Computed values

Compound, System, Functional, Remark, Shortest Zr–O bond [Å], Zr-O bond length (max) [Å], r(Zr_surf–O_ads) [Å]
pristine (-111) facet of m-ZrO2, "surface Zr atom (bonded to 6 O, and to O of the adsorbate; 1.3 Å below the adsorbate-free surface's top heavy atom) beside intact adsorbed H2O2, at a coverage of 0.75/nm²", r2SCAN+rVV10, "at best metastable, as a reacted form is lower", 2.09, 2.20, 2.28